Computed values

A sulfur-on-carbon substitution paired with a vanadium-on-silicon substitution in 4H-SiC (4H polytype, charge 0, spin 3/2, on the quasi-cubic site of C and the quasi-cubic site of Si, about Cs symmetry, nucleus: C with 3 Si at 1.81 to 1.83 Å and 1 V at 2.02 Å, 2.02 Å from the atom with the most spin) was studied in PBEsol on HSE06 geometries, where its A_iso(¹³C) equals -3.93 MHz, its axial component b of the carbon-13 hyperfine tensor (A∥ = a + 2b) equals -1.09 MHz and its atomic spin population (Voronoi partitioning) equals 0.042 electrons.
The Tc_C defect in cubic diamond (C) (charge +1, spin 1, about Td symmetry, nucleus: C with 4 C at 1.54 Å, 3.57 Å from the atom with the most spin, mean of 6 alike) was studied in DD-PBE0 on HSE06 geometries, where its A_iso(¹³C) equals 0.12 MHz, its axial component b of the carbon-13 hyperfine tensor (A∥ = a + 2b) equals 0.45 MHz and its atomic spin population (Voronoi partitioning) equals 0.000 electrons.